Simulation summary

We ran rev-vdW-DF2 on the elementary step C2* → 2C* on silicon-terminated NiSi2(111) (remark: the surface itself rearranges; a much lower path may exist) and found that its d(C–C) at the saddle point for the bond being cleaved is 2.25 Å, its absolute value of the transition-state imaginary frequency, frozen slab is 105 1/cm, its net Bader charge on the adsorbate in the activated complex is -3.56 e and its change in forward activation energy on including zero-point energy is -0.06 eV.

When the gas-phase dissociative electron attachment e⁻ + SeMe(SH) → SeMe⁻ + SH is calculated with PBE0-D3(BJ)//ωB97X-D3(BJ) (remark: not checked against measurements), the thermochemical reaction threshold ΔE(0 K) is 0.80 eV.

We ran hybrid DFT (HSE06) on a substitutional tin dopant complexed with an interstitial carbon atom in Si (charge +1, spin 1/2, about Cs symmetry, nucleus: Si with 4 Si at 2.31 to 2.36 Å, 3.39 Å from the atom with the most spin, mean of 2 alike) (remark: sensitive to the k-mesh) and found that its spin-up minus spin-down electron count in the atom's Voronoi cell is 0.040 electrons, its atomic s spin population ρ_s (PAW sphere) is 0.004 electrons, its N_p↑ − N_p↓ in the atom's PAW sphere is 0.017 electrons and its d contribution to the site's PAW-sphere spin magnetisation is 0.001 electrons.

We ran r²SCAN on r²SCAN+rVV10 geometries on a surface Cu atom (bonded to 9 Cu, and to I of the adsorbate; level with the adsorbate-free surface's top heavy atom; one of 11 alike) beside reacted GeI4 (split into GeI (on Cu) and 3 × I (on Cu)) on bare (111)-oriented copper surface (coverage = 1.14/nm2) (remark: other products may be lower) and found that its Q_Bader of Cu (ground state) is 0.08 e, its Bader charge on Cu in the core-hole state, including the charge of the hole is 0.58 e and its range (max − min) of Cu 2p3/2 shifts over like atoms in the initial-state approximation is 0.19 eV.

We ran r²SCAN+rVV10 on Ir_4 cluster on 1L-MoSe2 (unreacted with the surface) (remark: this method missed its lab check) and found that its energy of the heaped or upright form less the flat-lying form is -0.82 eV.

We ran optB88-vdW//rev-vdW-DF2 on the reaction Ti(CH3CH(CH3)O)2* + H* → Ti(CH3CH(CH3)O)* + CH3CH(CH3)OH* on Al-terminated Al3Ti(110) (remark: this method puts whole depositions too far uphill) and found that its reaction energy E_rxn, non-interacting separate adsorbates is 1.74 eV.

We ran DFT (LDA) on Ca-Zr co-doped wurtzite GaN with 12.5% Ca and 12.5% Zr on the cation sites (fully relaxed, one Ga36Ca6Zr6N48 SQS, uniform switching through the layered hexagonal (P6_3/mmc) structure) (remark: the same calculation in r2SCAN+rVV10 missed its lab check; real films switch at far lower fields) and found that its forward intrinsic coercive field (maximum-slope estimate from the switching path) is 22.8 MV/cm and its backward intrinsic coercive field (maximum-slope estimate from the switching path) is 23.2 MV/cm.

We ran DFT (r2SCAN) on an O atom (bonded to 1 In, 1 Ga and 1 Zn; 2.67 Å from the defect) at interstitial H (charge +1; as a hydroxyl; nearest metals Zn at 2.3 Å, Ga at 2.4 Å, In at 2.5 Å, In at 2.8 Å and Zn at 3.0 Å) in amorphous InGaZnO4 (cooled at 3 K/ps) (remark: such values missed their lab check; a learned potential made the glass; includes a lasting rearrangement of the glass; the sign means little, as η is near 1) and found that its C_Q(¹⁷O) is 3.82 MHz and its EFG asymmetry parameter η is 0.99.

We ran DFT (r2SCAN) on YAu2 (I4/mmm) and found that its unit-cell parameter a is 3.726 Å and its c is 9.017 Å. As measured, it has a = 3.691, c = 8.959 Å (MoSi2 type).

We ran BEEF-vdW on rescaled rev-vdW-DF2 geometries on one iodine atom incorporated on the tantalum sublattice of TaSi2 at 0.8 Å below the silicon-terminated (10-12) face (I displaced from the lattice site after relaxation) (remark: the same calculation in rev-vdW-DF2 missed its lab check on pure metals; a host atom moved far off its site) and found that its substitution energy of I for Ta (I referenced to gas-phase HI minus ½ H2, Ta to solid Ta) is 0.80 eV.

When the gas-phase reaction AlH2Ph → AlH + C6H6 is calculated with r²SCAN-D4//PBE0-D3(BJ) (remark: not checked against measurements), the enthalpy of activation, ΔH‡, at T = 298 K for one step is 270.6 kJ mol⁻¹.

When F_O in amorphous In-Ga-Zn-O (In:Ga:Zn = 1:2:1) (O site, originally CN = 3 with r(O–Ga) = 1.82, 1.90 Å and r(O–In) = 2.20 Å) is calculated with HISS (remark: a learned potential made the glass; not checked against measurements; one site in one model; the ion has left its site, so it's more like an interstitial near a neutral vacancy), the trap depth E_c − E_t (+/−) is -0.38 eV.

We ran DFT (r2SCAN) on a dangling bond on a Si atom with two Si-Ge bonds and one Si-O bond near the interface of a HfO2/SiO2 gate stack on Si0.75Ge0.25(001) pseudomorphically strained to Si (0.4 Å into the Si0.75Ge0.25 from interface 4, the lower (001) face of Si0.75Ge0.25 against SiO2, total charge 0, reaction: Si-H + H′2 → Si-H′ + HH′) (remark: one path at one site in one model; the same calculation in HSE06 missed its lab check) and found that its E_a,rev is 2.34 eV.

We ran DFT (r2SCAN) on a substitutional sulfur dopant in Mo (Im-3m) and found that its ΔV_rel, 216-site supercell is -2.9 Å3, its separation between the defect atom and its nearest Mo neighbour is 2.58 Å, its displacement of the S defect atom from its site center is 0.22 Å and its Q_Bader(S), defect atom is -1.05 e.

We ran ωB97X-D3(BJ) on gaseous SbCl2I (name: dichloroiodoantimony) and found that its Sb partial atomic charge (Hirshfeld) is 0.43 e, its charge on each chlorine atom by Hirshfeld partitioning is -0.17 e and its I partial atomic charge (Hirshfeld) is -0.09 e.

When F⁻ formation from gas-phase BiF by electron attachment with loss of atomic Bi is calculated with r²SCAN-D4//ωB97X-D3(BJ) (remark: not checked against measurements), the thermochemical reaction threshold ΔE(0 K) is 0.69 eV.

When the reaction NH3(g) + CH3* → NH2* + CH4(g) (exchange with a surface group; the molecule's H atom bonds to the surface group's C atom, and the rest of the molecule stays on the surface) at a surface Ga atom on otherwise H-capped GaN(0001) (in-plane strain ε = +1.5%) (H-covered to 0.75 monolayer, next to an H-covered Ga, 1.08 nm² periodic surface cell) is calculated with r²SCAN+rVV10, the ZPE contribution to the surface reaction barrier E_a, referenced to the adsorbed reactant is -0.17 eV, the zero-point energy correction to the transition-state energy relative to the separated reactants is -0.02 eV, the zero-point correction to E_ads before reaction is 0.14 eV and the ZPE correction to the reaction energy, separated reactants → separated products is 0.05 eV.

We ran LAK on r²SCAN geometries on an O atom (bonded to 1 In and 3 Zn; to 1 In and 4 Zn without the defect; 3.76 Å from the defect) at interstitial H (charge -1; as a hydroxyl; nearest metals Zn at 2.3 Å, Zn at 2.4 Å, In at 2.7 Å, Zn at 2.7 Å and Zn at 2.8 Å) in indium zinc oxide (amorphous, 1 In per 3 Zn) (remark: such values missed their lab check; a learned potential made the glass; it may ionize in a larger cell; metals trap two of the electrons, and in HSE06 such forms are almost never as stable as charge +1; the sign means little, as η is near 1) and found that its C_Q(¹⁷O) is 2.95 MHz.

We ran transition-state theory on ωB97M-V//r²SCAN+rVV10 on (dimethylamino)trimethylsilane adsorbed on (-111) facet of monoclinic HfO2 bearing 2.3 terminal and 2.3 bridging hydroxyl (OH) groups per square nanometer (1.31 nm² periodic slab model) (remark: not checked against measurements) and found that its Arrhenius activation energy of molecular desorption at 250 °C is 1.19 eV, its log10 of the first-order rate constant for molecular desorption in s⁻¹ at 150 °C is 5.7, its log10 of the first-order rate constant for molecular desorption in s⁻¹ at 250 °C is 8.5, its log10 of the first-order rate constant for molecular desorption in s⁻¹ at 350 °C is 10.3 and its log10 of the first-order rate constant for molecular desorption in s⁻¹ at 450 °C is 11.6.

When the splitting of a free CH3OO molecule into neutral OCH3 and O fragments (parent molecule: methylperoxyl radical) is calculated with PBE0-D3(BJ)//ωB97X-D3(BJ) (remark: not checked against measurements), the BDE at 0 K is 2.60 eV.

We ran hybrid DFT (HSE06) on coherent In0.5Ga0.5As/InP(001) heterostructure with no strain relaxation in In0.5Ga0.5As (interface (1)) (remark: the alloy is an ordered stand-in; not checked against measurements) and found that its conduction band offset (CBM of InP less that of In0.5Ga0.5As) is 0.34 eV.

When zinc blende AlN co-doped with 16.7% Zn and 16.7% Hf on the cation sites (σ = 0, single SQS configuration, Al32Zn8Hf8N48) is calculated with DFT-PBEsol (remark: not checked against measurements), the a lattice parameter is 4.498 Å.

We ran rev-vdW-DF2 on the reaction Al(N(CH3)2)(CH3)2* → Al(CH3)2* + N(CH3)2* on Al-terminated Al3Ta(110) and found that its Al–N distance in the transition state, breaking bond is 2.93 Å, its absolute value of the transition-state imaginary frequency, frozen slab is 171 1/cm, its net Bader charge on the adsorbate in the activated complex is -1.10 e and its change in forward activation energy on including zero-point energy is -0.05 eV.

When gaseous GaMe2(CH2Ph) (name: (benzyl)dimethylgallium) is calculated with r²SCAN-D4//ωB97X-D3(BJ) (remark: this method's mean absolute error is over its lab check's limit), the ionisation energy (vertical) is 7.74 eV.

When the gas-phase dissociative ionization e⁻ + HfCpF2 → HfF2⁺ + Cp + 2 e⁻ is calculated with ωB97M-V//ωB97X-D3(BJ) (remark: not checked against measurements), the thermochemical reaction threshold ΔE(0 K) is 12.03 eV.

We ran PBE0-D3(BJ) on the gas-phase reaction Si(NSi2H6)(OMe)3 → Si(OMe)3 + NSi2H6 (NSi2H6: disilylamido) (remark: not checked against measurements) and found that its reaction enthalpy for bond cleavage at 298 K is 494.2 kJ mol⁻¹ and its reaction entropy at 298 K and 1 bar is 205 J/(mol K).

We ran DFT (r2SCAN) on wurtzite GaN with Zn on 16.7% of the cation sites and Si on 16.7% of the cation sites (stress-free, one quasi-random Ga32Zn8Si8N48 cell) (remark: the same calculation in HSE06 missed its lab check) and found that its theoretical band gap (counting any defect levels) is 1.74 eV.

We ran DFT (r2SCAN) on Ge (Fd-3m) substitutionally doped with 1.4×10²¹ cm⁻³ In (3.12 at.%) (non-SOC calculation, ordered array of neutral impurities, host at its undoped r2SCAN lattice constants, conduction band edge defined at L) (remark: not checked against measurements) and found that its energy of the Γ valley above the CBM (undoped) is -0.062 eV, its change from undoped to doped in the band-edge-referenced energy of the conduction valley at k = 0 is 0.013 eV, its Δ-valley energy at 0.81 Γ–X relative to the CBM (undoped) is 0.346 eV and its change with doping in the height above the conduction band edge of the valley lying 0.81 of the way from Γ to X is -0.018 eV.

We ran DFT (r2SCAN) on an O atom (bonded to 3 In and 1 Zn; 2.86 Å from the defect) at an O vacancy holding two H (charge +2; as one H on metal and a hydroxyl; the missing O was bonded to 3 In and 1 Ga; nearest metals Ga at 1.7 Å, In at 2.3 Å, In at 2.6 Å, In at 2.9 Å and In at 3.3 Å) in amorphous mixed oxide of indium, gallium and zinc in the atomic proportions 3:1:1 (remark: not checked against measurements; a learned potential made the glass; without the cell's charged background, about 0.2 eV higher per unit of positive charge; with the core hole its sign may differ) and found that its initial-state contribution to the O 1s binding energy shift from the average over O atoms in the defect-free film is 0.78 eV and its initial-state ΔBE(O 1s) vs. the same atom without the defect is 0.57 eV.

When the band of the O-H stretch of OH bonded to Hf (the highest in wavenumber of 3 such; one mode per cell) at the reacting site before the step Hf-O-H* + SiH3(NiPr2) → Hf-O-SiH3* + HNiPr2 (earlier: HfCl4 binds at O-H and loses Cl as HCl, then H2O replaces the grafted group's Cl with OH, releasing HCl (three times)) on α-cristobalite SiO2(101) slab bearing 4.9 single silanols (≡Si-OH) per square nanometer of surface (slab model with a cell area of 1.6 nm²) is calculated with r²SCAN+rVV10 (remark: not checked against measurements), the absolute IR intensity A per cell (E-field perpendicular to the surface) is 100 km/mol.

When an N atom (in C6H16NSi; bonded to 2 C and Si, and to Si of the surface) of reacted SiH3(NiPr2) (split into C6H16NSi (on Co and Si) and H (on Co and Si)) on CoSi2(111) (bare, Si-Co-Si termination) (coverage = 0.91/nm2) is calculated with RPBE ΔSCF on r²SCAN+rVV10 geometries (remark: its lab check passed, but had no case like this; other products may be lower), the binding energy of the N 1s photoemission line (zero at the Fermi level, calibrated using one measured line) is 398.42 eV.

We ran transition-state theory on ωB97M-V//PBE0-D3(BJ) on the gas-phase reaction TaCl4(OiPr) → TaCl4(OH) + propene (remark: not checked against measurements) and found that its log10 of the high-pressure-limit unimolecular rate constant k∞ in s⁻¹ at 200 °C is -3.0, its log10 of the high-pressure-limit unimolecular rate constant k∞ in s⁻¹ at 300 °C is 0.0 and its log10 of the high-pressure-limit unimolecular rate constant k∞ in s⁻¹ at 400 °C is 2.1.